First-principles data

Task: estimate the hybrid DFT (HSE06) result for As on Si's site next to interstitial N in 4H-SiC [P63mc] (4H polytype, charge +1, spin 1/2, on the quasi-cubic site of Si, about C1 symmetry, nucleus: C with 3 Si at 1.87 to 1.92 Å and 1 As at 1.89 Å, 2.84 Å from the atom with the most spin).
Answer: principal ¹³C hyperfine coupling constant of smallest magnitude 10.3 MHz, ¹³C hyperfine principal value A<sub>2</sub> (intermediate in magnitude) 10.5 MHz, ¹³C hyperfine principal value A<sub>zz</sub> (largest in magnitude) 19.4 MHz and part of the ¹³C hyperfine constant a<sub>iso</sub> due to core-electron spin polarization -2.59 MHz